compound; case; theory; remark; non-specularity 1 − p of electron scattering (0 if specular); thickness-normalized surface resistivity contribution, Δρ·t per surface, thick film, current-direction average [μΩ cm nm]; thickness-normalized surface resistivity contribution, Δρ·t per surface, thick film, [01-1] current direction [μΩ cm nm]; thickness-normalized surface resistivity contribution, Δρ·t per surface, thick film, [2-3-3] current direction [μΩ cm nm]; surface diffuseness 1 − p of the unrelaxed structure (0 = fully specular); dρ/d(1/t) per surface in the thick-film limit for specularity parameter p = 0 [μΩ cm nm]
bare, flat fcc Cu(311) surface; primitive surface unit cell; LAK + Boltzmann transport; the same calculation in r2SCAN missed its lab check; 0.492; 5.98; 4.96; 7.00; 0.515; 12.15